DFT results

MgSc2GeN4 (#121) by DFT-PBEsol -> bulk modulus B 146 GPa
Mg2Ge4Te2SSe3 (Cm) by PET-OMAD-S (machine-learned potential) -> ΘD (elastic) 215.9 K
NbMoB2 (#38) by DFT-r2SCAN -> density of states within about 0.2 eV of the Fermi energy 0.375 states/eV per atom, mean magnitude of the group velocity on the Fermi surface 5.693 10⁵ m/s, direction-averaged Drude plasma frequency 5.947 eV, bulk resistivity × MFP, directional mean 9.119 10⁻¹⁶ Ω m²
MgFeF6 (#148), biaxially strained by +1.6% in the (0001) plane by DFT-PBEsol (remark: doubtful: two programs disagree under PBEsol) -> density of states within about 0.2 eV of the Fermi energy 0.547 states/eV per atom, spin polarization near the Fermi level 99.42 %